DFT results

compound  space group  case  method  remark  surface energy [J/m²]
In2GeSe  I-42d  (001) surface  r2SCAN+rVV10  -  0.75
ZnSc2O4  Fd-3m  (100) surface  r2SCAN  may be polar  1.73
LaMnB4  No. 65  (201) slab  r2SCAN  -  1.72
Bi4GeSe7  P-3m1  (0001) surface  r2SCAN+rVV10  -  0.15